r2SCAN gives monoclinic F4 K1 O2 Os1 Rb1 (space group Cm, monoclinic) (at 8 GPa) a volume of 13 Å³ per atom.

r2SCAN predicts that tetragonal Fe1 Ir2 Mo1 (space group P4/mmm, tetragonal) (-1.2% uniaxial strain along [001]) has a lattice constant a of 3.794 Å, a lattice constant c of 3.728 Å, a density of 16.59 g/cm³, a mean distance to the nearest neighbour of 2.660 Å, a shortest distance from Mo to its first shell of neighbours of 2.660 Å and a longest distance from Mo to its first shell of neighbours of 2.683 Å.

EAM (force field) gives TaCoNi2 (space group P4/mmm) a volume of 12 Å³ per atom.

PET-OMat-S+D3(BJ) (machine-learned potential) predicts that orthorhombic tantalum(V) oxybromide (space group Aem2, orthorhombic) has a volume of 32 Å³ per atom.

MS1 gives monoclinic Al4 Co1 Nb2 (space group Cm, monoclinic) (no spin) (remark: doubtful: it includes the strain energy of another functional's geometry) an energy relative to the ferromagnetic start of 379.1 meV per Co atom.

PBEsol gives trigonal Hg1 Mg2 S2 Se1 (space group P3m1, trigonal) a density of 4.409 g/cm³, a mean distance to the nearest neighbour of 2.497 Å, a lattice constant a of 4.120 Å, a lattice constant c of 10.05 Å and a mean distance from the Mg site to its 4 nearest neighbours of 2.488 Å.

r2SCAN gives orthorhombic ordered Ba<sub>0.5</sub>Sr<sub>0.5</sub>AgP<sub>0.5</sub>Sb<sub>0.5</sub> (space group Imm2, orthorhombic) a density of 5.941 g/cm³, a mean distance to the nearest neighbour of 2.915 Å, a lattice constant a of 4.657 Å, a lattice constant b of 17.65 Å, a lattice constant c of 8.072 Å and a mean distance from the P site to its 3 nearest neighbours of 2.690 Å.

MS1 predicts that Pb3S2Br2 (space group C2/m) has a hole mass (harmonic mean over directions) of 0.398 m_e.

mBJ predicts that triclinic ordered Ag<sub>2</sub>Si<sub>0.5</sub>Ge<sub>0.5</sub>S<sub>3</sub> (space group P1, triclinic) (-1% uniaxial strain along [100]) has a theoretical band gap of 1.8 eV.

optB86b-vdW gives trigonal Ag8 Cu1 Sn3 (space group P3m1, trigonal) (at 1 GPa) (remark: doubtful) a density of states within about 0.4 eV of the Fermi level of 0.359 states/eV per atom.

PBEsol gives tetragonal F5 Fe1 K2 (space group P4/mmm, tetragonal) a theoretical band gap of 1.1 eV.

PBEsol+DMFT predicts that monoclinic Ag1 Cu1 S3 (space group C2, monoclinic) has a largest lasting moment of a d shell in the paramagnet of 0.013 μB, a largest instantaneous moment of a d shell of 0.345 μB and a mass enhancement of the quasiparticles of 1.001.

DD-RSH-CAM gives ScZrTaO6 (space group P42nm) (at 15 GPa) a theoretical smallest direct gap of 6.158 eV.

r2SCAN gives TlSe-type In<sub>0.5</sub>Ga<sub>0.5</sub>Se (+2.4% uniaxial strain along [110]) a mean transverse strain of -0.576 %.

r2SCAN predicts that bromoform (CHBr<sub>3</sub>) (space group P6<sub>3</sub>, hexagonal) (at 4 GPa) (remark: doubtful) has a hole mass (harmonic mean over directions) of 0.951 m_e.

PBE0 gives tetragonal Cs1 Ir1 O4 Rb2 (space group I-4m2, tetragonal) a largest spin moment on one atom of 0.979 μB.

MS-B86bl gives Fe6PtNi (space group I4/mmm) a density of states within about 0.4 eV of the Fermi level of 0.977 states/eV per atom, a spin polarisation near the Fermi level of -58.53 % and a largest spin moment on one atom of 2.726 μB.

PBEsol predicts that tetragonal Np2 Rh2 Sn1 (space group P4/mbm, tetragonal) has a formation energy of -0.2 eV per atom.

HSE06 predicts that monoclinic Al2 Ba3 Ga1 Ir3 Sr3 (space group Cm, monoclinic) (+0.8% uniaxial strain along [010]) has a theoretical band gap of 0.0 eV.

r2SCAN gives HfTi4N5 (space group Immm) (-0.5% uniaxial strain along [010]) a density of states within about 0.2 eV of the Fermi level of 0.402 states/eV per atom, an energy relative to the unstrained cell of 0.460 meV/atom and a uniaxial stress, positive in tension of -2.940 GPa.

PBEsol predicts that monoclinic ordered YSc<sub>0.5</sub>Al<sub>0.5</sub>N<sub>2</sub> (space group C2/m, monoclinic) has a bulk modulus of 189 GPa.

r2SCAN predicts that NaRuFeP2 (space group I-4m2) has a volume of 15 Å³ per atom.

MS-PBEl predicts that tetragonal Fe5 Mn2 Ti1 (space group I4/mmm, tetragonal) (at 10 GPa) (remark: doubtful) has a net magnetic moment of 0.6 μB per atom.

LDA predicts that tetragonal ordered Cd<sub>0.5</sub>Hg<sub>0.5</sub>Se (space group P4/mmm, tetragonal) (on the lattice of CdHgS2) has a density of states within about 0.2 eV of the Fermi level of 0.282 states/eV per atom, a mean Fermi velocity of 7.939 10⁵ m/s, a shear modulus (Hill average) of 42.88 GPa, a Young's modulus (Hill average) of 117.2 GPa, an elastic constant C11 of 202.1 GPa and an elastic constant C12 of 156.2 GPa.

r²SCAN+D3(BJ) predicts that orthorhombic stannous oxide (space group Pmn2<sub>1</sub>, orthorhombic) (-1% biaxial strain in the (100) plane) (remark: doubtful) has a lattice constant b of 5.684 Å and a lattice constant c of 4.005 Å.

PET-OMat-S (machine-learned potential) predicts that tetragonal Ba1 La4 Y4 (space group I4/mmm, tetragonal) has a volume of 37 Å³ per atom.

In the lab, unstrained Au4 Ti1 (D1a, I4/m) shows a = 6.46, c = 3.975 Å. r2SCAN gives tetragonal Au4 Ti1 (space group I4/m, tetragonal) (+1.5% uniaxial strain along [110]) a lattice constant c of 3.927 Å, a density of 16.32 g/cm³, a mean distance to the nearest neighbour of 2.801 Å, a shortest distance from Au to its first shell of neighbours of 2.794 Å, a longest distance from Au to its first shell of neighbours of 3.091 Å and a mean transverse strain of -0.598 %.

r2SCAN predicts that monoclinic As4 Be1 Ge1 Mg1 Pb1 (space group C2, monoclinic) has a formation energy of -0.2 eV per atom.

When W (Im-3m) is measured, the bulk modulus is 311.5 GPa (273 K, adiabatic, from single-crystal elastic constants). vdW-DF2 gives body-centered cubic tungsten a bulk modulus of 268 GPa.

PET-OMAD-S (machine-learned potential) predicts that monoclinic Al1 P1 S2 (space group P2/c, monoclinic) has a lowest optical phonon at the zone centre (negative if imaginary) of -234.6 cm⁻¹.

PET-MAD-S 1.6 (machine-learned potential) predicts that tetragonal Al1 Pb1 Y4 Zn4 (space group P4/m, tetragonal) has a volume of 22 Å³ per atom.

MS-B86bl gives Ag4SeF2 (space group P21/m) (remark: doubtful: it includes the strain energy of another functional's geometry) a formation energy of -0.4 eV per atom.